First-principles data

formula & space group & system & functional & remark & highest optical phonon frequency at Γ [cm⁻¹] \\
\hline
trigonal Cd$_2$Zn$_2$SeTe$_3$ & P3m1 & - & DFT-r2SCAN & without LO-TO splitting & 195 \\
monoclinic NaLuAs$_2$O$_7$ & C2 & - & DFT-PBEsol & without LO-TO splitting & 885 \\
monoclinic TaNbCS$_2$ & C2/m & - & r2SCAN+D3(BJ) & without LO-TO splitting & 616 \\
monoclinic Ca$_2$Pb$_3$O$_8$ & C2/m & at 5 GPa & DFT-PBEsol & without LO-TO splitting & 567 \\
hexagonal ZrAgAl & P-6m2 & -1.5% uniaxial strain along [0001] & MACE-MPA-0 (machine-learned potential) & without LO-TO splitting & 282 \\
monoclinic Y$_2$Br$_4$ICl & Cm & - & HSE06+D3 & without LO-TO splitting & 248 \\
SrTl & Pm-3m & on the lattice of SrCd & SCAN & without LO-TO splitting & 87 \\
LiIn2SbTe2 & I-4m2 & +1.5% biaxial strain in the (110) plane, other dimensions held & DFT-HSE06 & without LO-TO splitting & 286 \\
cubic FeSi$_2$ & Fm-3m & -1% biaxial strain in the (111) plane & DFT-PBEsol & without LO-TO splitting & 333 \\
monoclinic Cd$_2$ZnO$_3$ & Cc & - & SevenNet-0 (machine-learned potential) & without LO-TO splitting & 481 \\
cubic NbIrSi & F-43m & on the lattice of NbIrGe & DFT-HSE06 & without LO-TO splitting & 276 \\
tetragonal YRu$_2$P$_2$ & I4/mmm & - & DFT-HSE06 & without LO-TO splitting & 435 \\